First-principles data

According to PBEsol ΔSCF, monoclinic BaCa4S5 (C2/m) (site: Ba) has a Stokes shift of Ce(III) luminescence of 0.26 eV.
At the PBEsol ΔSCF level, cubic barium difluoride shows a Stokes shift of Ce(III) luminescence of 0.10 eV and a Ce³⁺ 5d level depth below the CBM of 0.66 eV.